Simulation summary

## Sn3Ge2Si7 (space group Cm), -1.2% axial strain in the [001] direction
r2SCAN results
calculated Eg: 0.00 eV

## B19 TiPt (space group Pmma), +1.5% uniaxial strain along [010]
PBEsol results
calculated Eg: 0.00 eV

## SrSe2 (space group C2/c), with the lattice vectors of CaSe2
r2SCAN-L results
calculated Eg: 0.70 eV

## Mn2AlGaN (space group P4/mmm), with the lattice vectors of Mn2RuGaN
rSCAN results
calculated Eg: 0.00 eV